Within r2SCAN+SOC, the (010) surface of SrLaAu3 in Cmcm (14.3 Å film) is found to have a density of states within about 0.2 eV of the Fermi energy of 0.588 states/eV per atom.
Within LDA, Sr2Pt3NiAl4 in No. 115 is found to have a density of states within about 0.4 eV of the Fermi energy of 0.531 states/eV per atom.
Within HSE06, Te on the Cl site (Te(Cl)) in Cs2CaCl2I2 in No. 139 (1 in 10) is found to have a computed max. energy gap near EF of 3.022 eV, a computed gap between the highest occupied and lowest unoccupied levels of 1.445 eV, a cell spin magnetic moment of 1 μ_B and a largest single-site spin moment (m_max) of 0.598 μ_B.
Within HSE06, Ba2Tb2Co4O11 in No. 47 is found to have a largest single-site spin moment (m_max) of 5.940 μ_B.
Within r²SCAN, Sc on the Ta site (Sc(Ta)) in D022 tantalum trialuminide (1 in 9) is found to have a density of states within about 0.4 eV of the Fermi energy of 0.205 states/eV per atom.
Mo on the Cr site (Mo(Cr)) in CrCo7 in No. 225 (1 in 4) was studied in r²SCAN, where its cell parameter a equals 7.102 Å, its average bond length at the dopant site (12 nearest neighbors) equals 2.522 Å and its ΔV_atom/V_atom equals 1.039 %.
Within r²SCAN, WPt2Cu in No. 123 is found to have a cell parameter a of 2.780 Å, a c-axis length of 7.455 Å, a volumetric mass density of 18.37 g/cm³, an average nearest-neighbor distance ⟨dNN⟩ of 2.692 Å and a shortest interatomic distance of 2.675 Å.
Sn substituting for Si in Sr3SiO in Pnma (1 in 8) was studied in LDA (remark: doubtful: it includes the strain energy of another functional's geometry), where its substitutional energy equals -0.84 eV.
Within PBEsol+U+SOC, a Li3PrSb2(10-10) slab in No. 164 (3.9 Å film) (remark: doubtful: it includes the strain energy of another functional's geometry) is found to have an E_surf of 0.96 J/m2.
Within PBEsol, Ti substituting for Mg in MgAl2O4 in Cmcm (1 in 6) is found to have a computed max. energy gap near EF of 4.412 eV and a computed gap between the highest occupied and lowest unoccupied levels of 0.045 eV.
Within HSE06, La3PSe2 in No. 71 is found to have a density of states within about 0.2 eV of the Fermi energy of 0.361 states/eV per atom.
Within BEEF-vdW, a pyrite-type SiN2(1 1 0) slab (9.4 Å film) (remark: doubtful: it includes the strain energy of another functional's geometry) is found to have an E_surf of 4.39 J/m2.
Within r2SCAN+SOC, the (11-20) surface of Hf2InN in R3m (4.8 Å film) is found to have a density of states within about 0.2 eV of the Fermi energy of 0.696 states/eV per atom.
Within r²SCAN, CoAlF6 in No. 148 is found to have a magnetic moment of 0.50 μB per atom.
a BaCa2Mg2Sn2(10-11) slab in No. 166 (8.7 Å film) was studied in mBEEF, where its density of states within about 0.2 eV of the Fermi energy equals 0.634 states/eV per atom.
Mg3Y3RhPd2 in No. 157 was studied in v2-sregTM, where its density of states within about 0.4 eV of the Fermi energy equals 0.719 states/eV per atom.